DFT results

r2SCAN run on ZrN (space group Fm-3m), interstitial Mo (remark: not checked against measurements) finished: solution energy (against bulk Mo) = 9.73 eV
PBEsol on rescaled r2SCAN geometries run on nickel monosilicide (NiSi) (space group Pnma), N in an interstitial position, lowest-energy site, N coordinated by 2 Si and 3 Ni, relative to gas-phase N2 (remark: not checked against measurements) finished: solution energy (without zero-point energy) = 1.74 eV, solution energy (with zero-point energy from r2SCAN) = 1.78 eV
r2SCAN run on an extra Ru atom in amorphous In2O3, charge +4, Fermi level at mid-gap, mean over cells' lowest sites (remark: not checked against measurements; a learned potential made the glass; charge or spin leaves the guest in some cells; an electronic state is unsure) finished: solution energy (against bulk Ru) = -2.02 eV, solution energy (against a free Ru atom) = -8.30 eV
PBE0-D3(BJ) on r2SCAN+rVV10 geometries run on porous organosilicate glass (SiCOH) with a CH3:Si ratio of 2:3 (Si27C18O45H54 model), one CO2 molecule, lowest-energy solute site in one amorphous cell, centred 2.99 Å from the nearest atom of the solute-free host, minimum solute–host separation r(O–H) = 2.53 Å (remark: not checked against measurements; the glass is a bond-switching model) finished: solution energy (from the free gas, negative if bound) = -0.42 eV
r2SCAN+rVV10 on r2SCAN geometries run on extra Zn atom in hydrogenated amorphous silicon carbide (SiC:H) with 42% H, q = 0, ensemble mean over amorphous models, lowest-energy site in each (remark: not checked against measurements; the glass is a bond-switching model) finished: solution energy (against bulk Zn) = 1.19 eV, solution energy (against a free Zn atom) = -0.50 eV
PBEsol on r2SCAN geometries run on tantalum disilicide (TaSi2) (space group P6_222), Mo incorporated on the Si sublattice (remark: not checked against measurements) finished: solution energy (against bulk Mo and bulk Si) = 2.46 eV
RPBE on r2SCAN geometries run on tungsten silicide (WSi2) (space group I4/mmm), La incorporated on the W sublattice, element-rich limits at μi = μi(pure element) or where a vacancy formation energy reaches zero, other compounds neglected (remark: not checked against measurements; may not be converged with the cell's size) finished: solution energy (W-rich, La from bulk La) = 5.58 eV, solution energy (Si-rich, La from bulk La) = 4.67 eV
r2SCAN on r2SCAN+rVV10 geometries run on amorphous SiO2 (densified), one NH3 molecule, lowest-energy solute site in one amorphous cell, centred 2.89 Å from the nearest atom of the solute-free host, minimum solute–host separation r(H–O) = 2.24 Å (remark: not checked against measurements; the glass is a bond-switching model) finished: solution energy (from the free gas, negative if bound) = -0.34 eV